First-principles data

When the (001) surface of CsCuMo3O10 (Pnma) (on: cation) is calculated with r2SCAN+U, the adsorption energy of CO on a metal or metalloid ion is -1.18 eV, the adsorption energy of H2O on a metal or metalloid ion is -0.59 eV and the adsorption energy of CO on a metal or metalloid ion less that of H2O is -0.59 eV.
When Mg4VO5(001) (No. 87) (on: cation) is calculated with r2SCAN+U, the adsorption energy of CO on a metal or metalloid ion is -1.26 eV, the adsorption energy of H2O on a metal or metalloid ion is -0.68 eV and the adsorption energy of CO on a metal or metalloid ion less that of H2O is -0.58 eV.
We ran r2SCAN+U on Li2NiCoO4(112) (No. 2) (on: cation) and found that its adsorption energy of CO on a metal or metalloid ion is -0.26 eV, its adsorption energy of H2O on a metal or metalloid ion is -0.78 eV and its adsorption energy of CO on a metal or metalloid ion less that of H2O is 0.51 eV.
When Ra2CePtO6(10-10) (No. 194) is calculated with r2SCAN+U, the adsorption energy of CO on a metal or metalloid ion is -1.55 eV.
When the (001) surface of Cu2NiTiO4 (P2/c) (on: cation) is calculated with r2SCAN+U, the adsorption energy of CO on a metal or metalloid ion is -0.36 eV, the adsorption energy of H2O on a metal or metalloid ion is -0.89 eV and the adsorption energy of CO on a metal or metalloid ion less that of H2O is 0.53 eV.
We ran r2SCAN+U with 3 eV on V on Ca3V17O20(001) (No. 12) (on: cation, u: V 3) and found that its adsorption energy of CO on a metal or metalloid ion is -0.92 eV, its adsorption energy of H2O on a metal or metalloid ion is -0.67 eV and its adsorption energy of CO on a metal or metalloid ion less that of H2O is -0.25 eV.
When cuprous oxide(111) (No. 227) (on: cation) is calculated with r2SCAN, the adsorption energy of CO on a metal or metalloid ion is -1.06 eV, the adsorption energy of H2O on a metal or metalloid ion is -0.63 eV and the adsorption energy of CO on a metal or metalloid ion less that of H2O is -0.44 eV.
When CuNiAsO4(010) (No. 63) (on: cation) is calculated with r2SCAN+U, the adsorption energy of CO on a metal or metalloid ion is -1.00 eV, the adsorption energy of H2O on a metal or metalloid ion is -1.21 eV and the adsorption energy of CO on a metal or metalloid ion less that of H2O is 0.21 eV.
We ran r2SCAN on La3Ga5NbO14(100) (No. 5) and found that its adsorption energy of CO on a metal or metalloid ion is -0.36 eV.
We ran r2SCAN+U on CuCoVO4(10-1) (No. 63) (on: cation) and found that its adsorption energy of CO on a metal or metalloid ion is -0.88 eV, its adsorption energy of H2O on a metal or metalloid ion is -0.97 eV and its adsorption energy of CO on a metal or metalloid ion less that of H2O is 0.10 eV.
We ran r2SCAN on the (112) surface of Ca2ScOsO6 (P21/c) (on: cation) and found that its adsorption energy of CO on a metal or metalloid ion is -1.62 eV.